compound & symmetry & case & theory & remark & result \\
\hline
antimony (Sb) & - & film with its surfaces parallel to the (0001) planes, approx. thickness 7 Å, As instead of the outermost Sb & LDA+SOC & doubtful & work function 5.22 eV \\
WMoTeSSe2 & Pm, no. 6 & - & PBE+D3(BJ) & - & energy of formation -0.59 eV/atom \\
Sb4SeTe5 (010) surface & Cm, no. 8 & 4.2-Å-thick slab & PET-OMat-S (machine-learned potential) & - & surface energy 0.13 J/m2 \\
Ni & Fm-3m & (001) surface, 8.7 Å film & PBE & - & density of states at the Fermi level 1.691 states/eV per atom; spin polarisation near the Fermi level -81.31 %; largest spin moment on one atom 0.718 μB \\
Na2NiO2 & C2/m, no. 12 & gallium at the nickel position (Ga_Ni), on 1 of 7 sublattice sites & r2SCAN & - & lattice constant a 5.368 Å; lattice constant b 9.566 Å; lattice constant c 2.866 Å; mean distance from the doped site to its 4 nearest neighbours 1.896 Å; change in volume per atom 2.438 % \\
NbWSi4 & - & film with its surfaces parallel to the (100) planes, film thickness ca. 8 Å, Miller indices {001} in the underlying tetragonal lattice, Ge substitution at the outermost Si positions & PBEsol & - & density of states within about 0.2 eV of the Fermi level 0.589 states/eV per atom \\
Ni2Ag3 & C2/m & (100) surface, 3.8 Å film & LDA & - & work function 4.85 eV \\
Sc4InN5 & I4/m, no. 87 & - & PET-OMAD-S (machine-learned potential) & - & elastic constant C44 143.4 GPa \\